Hf3C2 (Fddd) | r²SCAN+rVV10 | ρ_calc 12.55 g/cm3 | energy relative to competing phases -12 meV/atom | crystal binding energy relative to isolated atoms 8.05 eV per atom | density of states at the Fermi level 0.28 per eV per atom
rhombohedral Al₁₅Zn₈BO₃₂ (R-3m, No. 166) | r²SCANh | ρ_calc 4.67 g/cm3 | energy relative to competing phases 72 meV/atom
triclinic Be₃ZnSi₄N₈ (P1, No. 1), nonmagnetic calculation | DFT-r2SCAN | ρ_calc 3.72 g/cm3 | crystal binding energy relative to isolated atoms 5.62 eV per atom
rhombohedral Ni₂CoTi₃P₆O₂₄ (R3, No. 146) | r²SCAN+U | ρ_calc 3.43 g/cm3 | energy relative to competing phases 28 meV/atom
monoclinic Zn₃AgCa₂ (Cm, No. 8) | DFT-r2SCAN | ρ_calc 5.02 g/cm3 | energy relative to competing phases 0 meV/atom | crystal binding energy relative to isolated atoms 2.22 eV per atom | density of states at the Fermi level 0.55 per eV per atom
hexagonal In₃Sr (P6₃/mmc, No. 194) | DFT-PBEsol | ρ_calc 6.55 g/cm3 | energy relative to competing phases 24 meV/atom | density of states at the Fermi level 0.59 per eV per atom
NaNbO3 (Pna21) | DFT-r2SCAN | ρ_calc 4.60 g/cm3 | energy relative to competing phases -48 meV/atom | crystal binding energy relative to isolated atoms 5.95 eV per atom [expt.: NaNbO3 (natroniobite): density 4.4 g/cm³ (natural mineral)]
tetragonal MoSc₂O₆ (P4₂/mnm, No. 136) | DFT-r2SCAN | ρ_calc 4.46 g/cm3 | energy relative to competing phases 47 meV/atom | crystal binding energy relative to isolated atoms 6.46 eV per atom
Zr2Cu (I4/mcm) | DFT-r2SCAN | ρ_calc 7.17 g/cm3 | crystal binding energy relative to isolated atoms 5.20 eV per atom | density of states at the Fermi level 1.302 per eV per atom
perovskite-type Rh₃GdB | r²SCAN+rVV10 | ρ_calc 10.85 g/cm3 | energy relative to competing phases -47 meV/atom | crystal binding energy relative to isolated atoms 6.40 eV per atom | density of states at the Fermi level 0.47 per eV per atom
Sr2Al2SiO7 (P21) | DFT-r2SCAN | ρ_calc 3.79 g/cm3 | energy relative to competing phases -22 meV/atom | crystal binding energy relative to isolated atoms 6.27 eV per atom
tetragonal Sn₂GeO₆ (P4₂/mnm, No. 136) | DFT-r2SCAN | ρ_calc 6.74 g/cm3 | energy relative to competing phases 28 meV/atom | crystal binding energy relative to isolated atoms 4.87 eV per atom
SrIn6 (P4/nbm) | r²SCAN+rVV10 | ρ_calc 6.66 g/cm3 | energy relative to competing phases -7 meV/atom | crystal binding energy relative to isolated atoms 2.84 eV per atom | density of states at the Fermi level 0.37 per eV per atom
cubic PdSb₂ (Pa-3, No. 205) | r²SCAN+rVV10 | ρ_calc 8.45 g/cm3 | energy relative to competing phases -55 meV/atom | crystal binding energy relative to isolated atoms 3.67 eV per atom | density of states at the Fermi level 0.29 per eV per atom [expt.: density 8.625 g/cm³ (pyrite, 298 K)]
V (C2/m), no spin | DFT-r2SCAN | ρ_calc 2.19 g/cm3 | crystal binding energy relative to isolated atoms 3.69 eV per atom | density of states at the Fermi level 1.157 per eV per atom [expt.: V (Im-3m): density 6.09 g/cm³ (298 K, X-ray density), cohesive energy 5.31 eV per atom (tabulated as surface binding energy, taken equal to cohesive energy)]
cubic RhMo₁₆W₁₅ (F-43m, No. 216) | DFT-r2SCAN | ρ_calc 14.53 g/cm3 | energy relative to competing phases 38 meV/atom | crystal binding energy relative to isolated atoms 6.70 eV per atom | density of states at the Fermi level 0.56 per eV per atom
monoclinic BaCo₃P₄O₁₄ (P2₁/c, No. 14) | r²SCAN+U | ρ_calc 4.13 g/cm3 | energy relative to competing phases -7 meV/atom
orthorhombic Hf₃MgN (Cmcm, No. 63) | DFT-r2SCAN | ρ_calc 10.73 g/cm3 | energy relative to competing phases 99 meV/atom | crystal binding energy relative to isolated atoms 5.86 eV per atom | density of states at the Fermi level 0.52 per eV per atom
orthorhombic Ga₂Te₂S (Imm2, No. 44) | r²SCAN+rVV10 | ρ_calc 5.01 g/cm3 | energy relative to competing phases 35 meV/atom | crystal binding energy relative to isolated atoms 3.33 eV per atom
orthorhombic InLiS₂ | DFT-r2SCAN | ρ_calc 3.37 g/cm3 | energy relative to competing phases -64 meV/atom | crystal binding energy relative to isolated atoms 3.60 eV per atom [expt.: density 3.54 g/cm³ (orthorhombic)]
tetragonal Sn₃In₈Cd₄MnAs₁₆ (I-4m2, No. 119) | r²SCAN+rVV10 | ρ_calc 5.60 g/cm3 | energy relative to competing phases 42 meV/atom | crystal binding energy relative to isolated atoms 3.04 eV per atom | density of states at the Fermi level 0.14 per eV per atom
triclinic Al₈Cu₄Ag₃TlTe₁₆ (P1, No. 1), nonmagnetic calculation | HSEsol | ρ_calc 5.50 g/cm3
triclinic ReZr₄Ca₇O₁₆ (P1, No. 1) | DFT-r2SCAN | ρ_calc 4.86 g/cm3 | energy relative to competing phases 150 meV/atom | crystal binding energy relative to isolated atoms 6.42 eV per atom
cubic Hg₇As₄Br₆ (Pa-3, No. 205), nonmagnetic calculation | r²SCAN+rVV10 | ρ_calc 7.58 g/cm3 | crystal binding energy relative to isolated atoms 1.92 eV per atom
AgZn2AlSe4 (I-42m) | DFT-r2SCAN | ρ_calc 5.10 g/cm3 | energy relative to competing phases 10 meV/atom | crystal binding energy relative to isolated atoms 3.22 eV per atom
triclinic InZn₃CuS₅ (P1, No. 1) | DFT-r2SCAN | ρ_calc 4.39 g/cm3 | energy relative to competing phases 11 meV/atom | crystal binding energy relative to isolated atoms 3.38 eV per atom
orthorhombic ordered Na₀.₅Li₀.₅AgGe (Imm2, No. 44) | DFT-r2SCAN | ρ_calc 5.61 g/cm3 | energy relative to competing phases 50 meV/atom | crystal binding energy relative to isolated atoms 2.82 eV per atom | density of states at the Fermi level 0.25 per eV per atom
monoclinic Al₁₆Ga₇In₈MnO₄₈ (C2, No. 5) | DFT-r2SCAN | ρ_calc 4.78 g/cm3 | energy relative to competing phases 113 meV/atom | crystal binding energy relative to isolated atoms 5.48 eV per atom
orthorhombic InNb₄Ti (Amm2, No. 38) | DFT-r2SCAN | ρ_calc 8.07 g/cm3 | crystal binding energy relative to isolated atoms 5.54 eV per atom | density of states at the Fermi level 0.85 per eV per atom
orthorhombic MoCsN₂ (Pbcm, No. 57) | DFT-r2SCAN | ρ_calc 5.22 g/cm3 | energy relative to competing phases 7 meV/atom | crystal binding energy relative to isolated atoms 4.56 eV per atom | density of states at the Fermi level 0.35 per eV per atom
rhombohedral Tl₂HfB₂O₆ (R-3m, No. 166) | r²SCAN+rVV10 | ρ_calc 7.69 g/cm3 | energy relative to competing phases -8 meV/atom | crystal binding energy relative to isolated atoms 6.22 eV per atom
Fe5Pd7 (C2/m) | DFT-r2SCAN | ρ_calc 10.12 g/cm3 | energy relative to competing phases 32 meV/atom | crystal binding energy relative to isolated atoms 4.44 eV per atom | density of states at the Fermi level 0.64 per eV per atom